DFT results

compound; space group; system; experiment; functional; remark; result
SnC (tin carbide); #186; initial space group P63mc, form 2; -; r2SCAN; -; atomic volume 16.1 Å³/atom
Sc3InN4; P21/m; +1.5% uniaxial strain along [100], other dimensions held; -; r2SCAN; -; "average nearest-neighbor distance 2.254 angstrom; shortest In–neighbor distance in the first coordination shell 2.316 angstrom; maximum distance from In to its first-shell neighbors 2.367 angstrom"
Zr2Ta3C5; #166; (0001) biaxial strain, ε = -2.4%; -; PBEsol; -; "mean density of states in a window of roughly ±0.2 eV centred on EF 0.268 states/eV per atom; E_strained − E_unstrained 26.41 meV per atom; average of the two in-plane principal stresses (tension taken as positive) -15.50 GPa"
Mo2Ti2CN; #6; -; -; PBE; -; atomic volume 12.3 Å³/atom
trigonal selenium; -; -2.25% strain along the [11-20] axis, no transverse cell relaxation; -; r²SCAN+rVV10; -; conduction-band effective mass 0.19 m_0
InGaSe2; #187; -; -; LDA; -; computed electronic band gap 0.32 eV
ZrGeSi4N8; R3m; +2% biaxial strain in the (11-20) plane; -; PBE; -; "c-axis lattice parameter 14.62 angstrom; density 4.594 g/cc; average nearest-neighbor distance 1.873 angstrom; shortest Si–neighbor distance in the first coordination shell 1.752 angstrom; maximum distance from Si to its first-shell neighbors 2.062 angstrom; strain perpendicular to the (11-20) plane -0.886 %"
IrWO5; #38; -; -; SevenNet-l3i5 (machine-learned potential); -; minimum optical phonon frequency ω_min at the Γ point (imaginary modes negative) 64.52 cm-1
LaYSe3; P3m1; -; -; PBEsol; -; minimum optical phonon frequency ω_min at the Γ point (imaginary modes negative) 69.99 cm-1
Zr4GeO10; Immm; -; -; PBE0+D3(BJ)-ATM; -; computed min. direct gap 3.460 eV
GaAlN2; #160; (11-20) biaxial strain, ε = +2%; -; PBEsol; -; computed electronic band gap 2.28 eV
BiSb3Se3Te3; #160; -; -; PBE0; -; computed electronic band gap 0.92 eV
LuGaO3; #8; -; -; PBEsol; -; conduction-band effective mass 0.41 m_0
SnTiN2; #166; P = 5 GPa; -; PBEsol; -; volumetric strain -2.728 %
Cd3ZnSe4; #156; uniaxially strained by +1.5% along [11-20]; -; Stillinger-Weber (force field); -; "E_strained − E_unstrained 1.560 meV per atom; axial stress under uniaxial loading (tensile positive) 1.268 GPa"
Pb2ZrHfO6; #160; uniaxially strained by -0.8% along [0001]; -; PBE; doubtful; directionally averaged hole effective mass (harmonic mean) 0.902 m_0
MgIn3; Pm-3m; -; -; SCAN; -; "mean density of states in a window of roughly ±0.2 eV centred on EF 0.356 states/eV per atom; mean magnitude of the group velocity on the Fermi surface 13.23 10⁵ m/s"
FeCo7; #123; shear strain of +3.38% between the [110] and [001] directions; -; PBE; -; "mean density of states in a window of roughly ±0.2 eV centred on EF 1.077 states/eV per atom; spin polarization P close to the Fermi level -70.62 %; maximum local spin moment 2.557 μ_B; E_strained − E_unstrained 4.945 meV per atom; shear stress 4.232 GPa"
Ga4Al4NP7; #8; -; -; GFN1-xTB (tight binding); -; θD from the mean sound velocity 421.1 K
In2SeS; R3m; -; -; r2SCAN; -; computed min. direct gap 0.852 eV
Ba2FeNbO6 (BFN); #123; -; -; PBEsol; not the ground state; heat of formation -2.59 eV per atom
PtNiSi2; #31; uniaxially strained by +1% along [010]; -; PBEsol; -; "lattice constant a 3.456 angstrom; unit cell dimension b 5.413 angstrom; c-axis lattice parameter 5.768 angstrom; density 9.540 g/cc; average nearest-neighbor distance 2.346 angstrom; shortest Pt–neighbor distance in the first coordination shell 2.347 angstrom"
TiZr2NbSi4; Pmm2; -; -; TPSS; -; mean density of states in a window of roughly ±0.2 eV centred on EF 0.447 states/eV per atom
BaNi2Ga2O7; #15; -; -; PBE+U; -; net spin moment 0.00 μB/atom
Sb2Te3 (antimony(III) telluride); #62; -; -; PBE+D3(BJ); -; minimum optical phonon frequency ω_min at the Γ point (imaginary modes negative) 12.09 cm-1
WMoN2; #164; -; -; SCAN; doubtful: it includes the strain energy of another functional's geometry; heat of formation -0.36 eV per atom
Ag2CaNI; #123; -; -; optB86b-vdW; -; heat of formation -0.38 eV per atom
CoFe; #221; -; saturation moment per atom = 2.42 μB (ordered alloy); PBE; -; net spin moment 2.29 μB/atom
β-tin(IV) nitride; -; -; Sn3N4 (γ, spinel, Fd-3m): shear modulus = 64 GPa (nanoindentation); PET-OMat-S (machine-learned potential); -; "modulus of rigidity (Hill average) 29.34 GPa; Young's modulus E in the Hill approximation 80.80 GPa; single-crystal elastic constant C11 147.2 GPa; single-crystal elastic constant C12 100.2 GPa; single-crystal elastic constant C13 64.48 GPa; single-crystal elastic constant C33 240.4 GPa"
SnCrO3; #11; -; -; PBE+U; -; maximum local spin moment 2.960 μ_B
In4TeSSe2; -; atomically thin sheet; -; PBEsol; doubtful; ionization energy 5.79 eV
Ge5Si6C5; #8; P = 8 GPa; -; GFN1-xTB (tight binding); -; mean density of states in a window of roughly ±0.4 eV centred on EF 0.120 states/eV per atom